Computed values

ZrGeO [#63]; r2SCAN; enthalpy of formation -1.89 eV atom⁻¹